Compound, Symmetry, Functional, Formation energy per atom [eV atom⁻¹]
Y2ScInAs4, I-4m2, r2SCAN, -1.26